Simulation summary

With r²SCAN, we obtain for Nb₈Co₄SnSb₃ (Cm, monoclinic) (-1.2% biaxial strain in the (100) plane) a DOS near E_F (about ±0.4 eV) of 0.760 states/eV per atom, an energy relative to the unstrained structure of 5.075 meV atom⁻¹ and a ⟨σ_∥⟩ (tension positive) of -3.708 GPa. With r²SCAN, we obtain for Cr₃WB₄ (Pc, monoclinic) (-1.2% biaxial strain in the (001) plane) a DOS near E_F (about ±0.4 eV) of 0.523 states/eV per atom, an energy relative to the unstrained structure of 5.644 meV atom⁻¹ and a ⟨σ_∥⟩ (tension positive) of -8.641 GPa. With rVV10, we obtain for ordered HfSe₁.₇₅Te₀.₂₅ (P3m1, trigonal) (-4.5% biaxial strain in the (0001) plane) a DOS near E_F (about ±0.4 eV) of 0.206 states/eV per atom, an energy relative to the unstrained structure of 41.92 meV atom⁻¹ and a ⟨σ_∥⟩ (tension positive) of -6.045 GPa. With r²SCAN, we obtain for InCo5S8 (C2/m) a DOS near E_F (about ±0.4 eV) of 0.358 states/eV per atom. Calculations on MnFe₆Ge₆ (P6/mmm, hexagonal) with PBEsol yield a DOS near E_F (about ±0.4 eV) of 0.886 states/eV per atom, a spin polarisation near the Fermi level of -49.93 % and a maximum local spin moment of 3.581 Bohr magnetons. With r²SCAN, we obtain for Y₃Cu₄Ge₄ (Immm, orthorhombic) (-1.5% uniaxial strain along [001]) (remark: doubtful: the average over energy may be far from the value at the Fermi level itself, and can even change the other way) a DOS near E_F (about ±0.4 eV) of 0.226 states/eV per atom. Calculations on TiTaO₄ (Cmc2₁, orthorhombic) with PBEsol yield a DOS near E_F (about ±0.4 eV) of 0.379 states/eV per atom, a spin polarisation near the Fermi level of 49.63 % and a maximum local spin moment of 0.806 Bohr magnetons. Calculations on Co₃Ni₃Ge₂Si₄ (Pm, monoclinic) with LDA (remark: doubtful: the average over energy may be far from the value at the Fermi level itself, and can even change the other way) yield a DOS near E_F (about ±0.4 eV) of 0.526 states/eV per atom. With PBEsol, we obtain for Fe₃Au₅ (P2/m, monoclinic) (on the lattice of Fe3Ir5) (remark: doubtful: the cells may be in different spin or electronic states, so their differences needn't come from the stated change) a DOS near E_F (about ±0.4 eV) of 0.874 states/eV per atom and a maximum local spin moment of 2.684 Bohr magnetons. Calculations on Ir₈Ni₃ (C2/m, monoclinic) (at 7.5 GPa) with WC yield a DOS near E_F (about ±0.4 eV) of 1.161 states/eV per atom. With AM05, we obtain for Fe₁₂NiPd₃ (Pm-3m, cubic) (on the lattice of Fe12Co3Ni) a DOS near E_F (about ±0.4 eV) of 1.081 states/eV per atom, a spin polarisation near the Fermi level of -54.82 % and a maximum local spin moment of 2.706 Bohr magnetons. With r²SCAN, we obtain for VFeAs₂ (Pmc2₁, orthorhombic) (spins parallel) a DOS near E_F (about ±0.4 eV) of 0.522 states/eV per atom, a spin polarisation near the Fermi level of 18.43 % and a maximum local spin moment of 1.901 Bohr magnetons. Calculations on NbW3S7Se (P3m1) with rev-vdW-DF2 yield a DOS near E_F (about ±0.4 eV) of 0.217 states/eV per atom. With r²SCAN, we obtain for CdAuGa (Pnma, orthorhombic) a DOS near E_F (about ±0.4 eV) of 0.289 states/eV per atom. Calculations on TaNiPt (C2/m, monoclinic) (at 1.5 GPa) with MS2 (remark: doubtful: the average over energy may be far from the value at the Fermi level itself, and can even change the other way) yield a DOS near E_F (about ±0.4 eV) of 0.458 states/eV per atom. With PBEsol, we obtain for SrZnSi (Pnma, orthorhombic) a DOS near E_F (about ±0.4 eV) of 0.222 states/eV per atom. With optB88-vdW, we obtain for GaAs₅ (Cc, monoclinic) (at 6 GPa) a DOS near E_F (about ±0.4 eV) of 0.320 states/eV per atom. Calculations on HfZr₃Co₄Ni₄In₄ (P-43m, cubic) with LAK yield a DOS near E_F (about ±0.4 eV) of 0.229 states/eV per atom, a spin polarisation near the Fermi level of 53.63 % and a maximum local spin moment of 1.662 Bohr magnetons. Calculations on Ta₄MoFe₃ (I4/mmm, tetragonal) with GAM yield a DOS near E_F (about ±0.4 eV) of 0.816 states/eV per atom, a spin polarisation near the Fermi level of 25.81 % and a maximum local spin moment of 1.800 Bohr magnetons. With HSE06, we obtain for MnAl12 (Im-3) (+1.5% biaxial strain in the (001) plane) a DOS near E_F (about ±0.4 eV) of 0.211 states/eV per atom. Calculations on Ti₃MoSi₄C₈ (R3m, rhombohedral) with r²SCAN yield a DOS near E_F (about ±0.4 eV) of 0.220 states/eV per atom. Calculations on TaVAl₆ (Cmmm, orthorhombic) with PBEsol yield a DOS near E_F (about ±0.4 eV) of 0.252 states/eV per atom. Calculations on Pt₃Ge (I4/mcm, tetragonal) (at 9 GPa) with HSE06 (remark: doubtful: the average over energy may be far from the value at the Fermi level itself, and can even change the other way) yield a DOS near E_F (about ±0.4 eV) of 0.207 states/eV per atom. Calculations on AgSn₂InTe₄ (Cmmm, orthorhombic) with PBEsol yield a DOS near E_F (about ±0.4 eV) of 0.347 states/eV per atom and an E − E(P2/m ordering) of 1.421 meV atom⁻¹. Calculations on CaTiH₅ (Imma, orthorhombic) with vdW-DF2 yield a DOS near E_F (about ±0.4 eV) of 0.287 states/eV per atom, a spin polarisation near the Fermi level of 42.54 % and a maximum local spin moment of 0.783 Bohr magnetons. With rev-vdW-DF2, we obtain for Sn₂Re₂Se₅Te₃ (P3m1, trigonal) (at 4 GPa) (remark: doubtful: the average over energy may be far from the value at the Fermi level itself, and can even change the other way) a DOS near E_F (about ±0.4 eV) of 0.616 states/eV per atom. With LDA, we obtain for Nb₃SnS₅Se₃ (P3m1, trigonal) a DOS near E_F (about ±0.4 eV) of 0.514 states/eV per atom. Calculations on TaNbNi2Si2 (Pmn21) with mBEEF yield a DOS near E_F (about ±0.4 eV) of 0.565 states/eV per atom. With PBEsol, we obtain for Mn5B2 (C2/c) a DOS near E_F (about ±0.4 eV) of 1.090 states/eV per atom, a spin polarisation near the Fermi level of 8.20 % and a maximum local spin moment of 1.040 Bohr magnetons. With LDA, we obtain for VMnFeMg (P-43m, cubic) (remark: doubtful) a DOS near E_F (about ±0.4 eV) of 1.145 states/eV per atom, a spin polarisation near the Fermi level of -29.12 % and a maximum local spin moment of 2.438 Bohr magnetons. With r²SCAN, we obtain for NbMoSi (Pnma, orthorhombic) a DOS near E_F (about ±0.4 eV) of 0.640 states/eV per atom. Calculations on WTeO₆ (P4/mmm, tetragonal) with PBEsol yield a DOS near E_F (about ±0.4 eV) of 0.228 states/eV per atom.